Compound  Symmetry  Method  Result
OsCdPb₂O₆  P2₁/c  r²SCAN  magnetic moment per atom 0.20 μB/atom
Sn₄Ni₈MgSr  I422  r²SCAN  wavelength of the dip in reflectivity 440 nm; dip reflectance 37 %
AlGaPtRu  Pmmm  r²SCAN  Ga quadrupolar coupling constant CQ (absolute value) 13.8 MHz; highest pure quadrupole resonance frequency of gallium 7.81 MHz; Al-site Vzz 0.92 ×10²¹ V/m²; electric field gradient asymmetry η at the aluminum nucleus 0.17; Al quadrupolar coupling constant CQ (absolute value) 3.25 MHz; highest pure quadrupole resonance frequency of aluminum 0.969 MHz
Ni₃Tl₂Se₄  Fmmm  r²SCAN  b-axis hole mass mh,b 1.1 m₀; a-axis hole mass mh,a 1.3 m₀; c-axis hole effective mass 10 m₀